DFT results

crystal & space group & system & theory & remark & result & expt. \\
\hline
Ba2GaSn6 & Fm-3m & Si substituting for Ga, 1 in 4 & r2SCAN & - & density of states within about 0.4 eV of the Fermi energy 0.486 states/eV per atom & - \\
Ni4PtCo4 & I4/mmm & - & PBEsol & - & density of states within about 0.4 eV of the Fermi energy 1.086 states/eV per atom; spin polarization P close to the Fermi level -53.86 %; maximum spin magnetic moment on a single atom 1.720 Bohr magnetons & - \\
Sc2S3 & P-3m1 & sheet, 1 layer & GLLB-SC & - & electron effective mass 0.77 m₀ & - \\
InRu3Sc4 & P4/mmm & Mg_Sc defect, on 1 of 16 sublattice sites & HSE06 & - & density of states within about 0.4 eV of the Fermi energy 0.406 states/eV per atom & - \\
GaInSSe & P3m1 & two-dimensional crystal, 2-layer slab & PBEsol+D3(BJ) & - & harmonic average of the effective mass of holes over crystal directions 3.314 m₀ & - \\
RhOsBa2O6 & R-3 & - & PBEsol & - & formation energy per atom -1.79 eV per atom & - \\
Bi2Ba5P & P-1 & Se_P defect, on 1 of 4 sublattice sites & HSE06 & - & substitutional energy -1.46 eV & - \\
FeN2 & Pnnm & (010)-oriented surface, t_film = 9.1 Å & r2SCAN+rVV10 & - & E_surf 1.52 J m⁻² & - \\
PdPt3 & P6_3/mmc & (0001)-oriented surface, t_film = 9.3 Å & r2SCAN & - & WF 5.63 eV & - \\
AlMn2Cr & P4/mmm & (110)-oriented surface, t_film = 4.0 Å & r2SCAN & doubtful: it includes the strain energy of another functional's geometry & E_surf 1.43 J m⁻² & - \\
YGe2NbO8 & I-4m2 & Fe_Ge defect (site 1 of 2), on 1 of 6 sublattice sites & PBEsol & - & substitutional energy 2.29 eV & - \\
Au3Na2RbSb2 & R-3m & - & HSE06 & doubtful & electron effective mass 0.22 m₀ & - \\
CaBi2O4 & Fdd2 & (010) surface, 6.0 Å film & r2SCAN & - & ionization potential (IP) 5.52 eV & - \\
orthorhombic MnNiGe & Pnma & (010) surface, 5.4 Å film & N12 & doubtful: it includes the strain energy of another functional's geometry & E_surf 2.31 J m⁻² & - \\
Ruddlesden-Popper TiSr2O4 & - & - & r2SCAN & - & unit-cell edge length a 3.895 Å; unit-cell edge length c 12.61 Å; ρ_calc 4.984 g/cc; average nearest-neighbor distance ⟨d_NN⟩ 2.113 Å; average nearest-neighbor distance around Ti (CN = 6) 1.962 Å & a = 3.884, c = 12.6 Å (K2MgF4 type), density = 4.7 g/cm³ \\
Ga5Co2Ba & Immm & (100)-oriented surface, t_film = 6.1 Å & HSE06 & - & calculated bandgap 0.00 eV & - \\